{"formula": "La4SeS3At4", "sg": "Cm, no. 8", "xc": "LDA", "remark": "doubtful: it includes the strain energy of another functional's geometry", "excess enthalpy over a mechanical mixture of R-3m LaSAt and R-3m LaSeAt [meV/atom]": 5.029}